First-principles data

| compound | space group | case | experimental value | method | remark | result |
|---|---|---|---|---|---|---|
| Cd2SeTe | P3m1 | - | - | Stillinger-Weber (force field) | - | V/N 30.7 Å3/atom |
| YRu2Si2 (yttrium ruthenium silicide) | I4/mmm, No. 139 | (100) facet, 4.1 Å slab | - | r2SCAN meta-GGA | - | calculated VBM–CBM gap 0.00 eV |
| GaAl intermetallic | Cmmm, No. 65 | - | - | PET-MAD-S 1.6 (machine-learned potential) | - | ΔEf 0.08 eV per atom |
| delafossite copper indium oxide | - | Hg substituting for In (Hg_{In}), 1 of 7 replaced | - | DFT (PBEsol) | - | lattice constant a 3.326 Å; lattice parameter c 17.34 Å; mean distance between the dopant and its 6 nearest neighbours 2.362 Å; relative variation of the volume per atom 1.544 % |
| Pt10Cd2AsP | I4/mmm, No. 139 | - | - | DFT (PBE) | - | energy of mixing ΔE_mix (reference states: Pt5CdAs and Pt5CdP, both in space group P4/mmm) 4.841 meV atom⁻¹ |
| CdZnSeTe | R3m | - | - | DFT (PBEsol) | - | lattice constant a 4.289 Å; lattice parameter c 20.98 Å; mass density 5.728 g/cm3; average nearest-neighbor distance ⟨dNN⟩ 2.533 Å; mean interatomic distance between tellurium and its 4 nearest neighbouring atoms 2.666 Å |
| zircon (ZrSiO4) | - | (110) facet, 9.4 Å slab | bulk ZrSiO4 (body-centred tetragonal, I41/amd): band gap 6.5 eV (approximate) | DFT (PBE) | - | calculated VBM–CBM gap 4.24 eV |
| NaLiTa2O6 (sodium lithium tantalum oxide) | R3, No. 146 | - | - | DFT (PBEsol) | - | calculated largest gap near EF 3.336 eV; calculated HOMO-LUMO energy gap ΔEHL 3.336 eV |
| Pb4SnSe4Te | R3m | - | - | DFT (PBE) | doubtful: it includes the strain energy of another functional's geometry | ΔEf -0.51 eV per atom |
| ZrCuSi2 | P4/nmm | neutral Zr interstitial, 32-atom cell | - | r2SCAN meta-GGA | - | N(E) within ~0.4 eV of EF 0.254 states/eV per atom |
| NbV2Si6 (niobium vanadium silicide) | C222, No. 21 | (001) facet, 6.4 Å slab | - | DFT (PBE) | - | E_vac − EF 4.20 eV |
| ZrTiN2 (zirconium titanium nitride) | P-6m2, No. 187 | (11-20) facet, 7.7 Å slab | - | DFT (PBE) | - | surface energy 2.41 J/m^2 |
| W2MoS6 | Cm | sheet, 2 layers | - | DFT (PBE) | - | calculated smallest direct gap 1.618 eV |
| Sn2ZrGeSi4O16 | Fmmm, No. 69 | - | - | DFT (PBEsol) | - | me* 0.33 m0 |
| wurtzite GaAs | P63mc | (10-10) surface, 7.0 Å film | - | DFT (PBE) | - | average nearest-neighbor distance ⟨dNN⟩ 2.450 Å; film thickness (nucleus to nucleus) 5.264 Å; minimum nearest-neighbour distance 2.412 Å |
| Pb2SSe | R-3m, No. 166 | - | - | DFT (PBE) | - | ΔEf -0.55 eV per atom |